{"compound": "amorphous phase of In-Ga-Zn-O with 10:1:1 cation stoichiometry", "system": "O atom (bonded to 3 In; 3.72 Å from the defect) at an O vacancy (charge +2; the missing O was bonded to 3 In; nearest metals In at 1.7 Å, In at 2.3 Å, In at 2.4 Å, In at 3.1 Å and In at 3.3 Å)", "method": "r2SCAN meta-GGA", "remark": "such values missed their lab check; a learned potential made the glass; includes a lasting rearrangement of the glass", "NQCC C_Q for ¹⁷O [MHz]": 5.30, "asymmetry parameter η of the electric field gradient tensor": 0.38}
{"compound": "amorphous In2O3", "system": "O atom (bonded to 3 In; 3.08 Å from the defect) at an O vacancy (charge +2; the missing O was bonded to 4 In; nearest metals In at 2.2 Å, In at 2.4 Å, In at 2.4 Å, In at 2.7 Å and In at 4.0 Å)", "method": "r2SCAN meta-GGA", "remark": "such values missed their lab check; a learned potential made the glass", "NQCC C_Q for ¹⁷O [MHz]": 4.66, "asymmetry parameter η of the electric field gradient tensor": 0.27}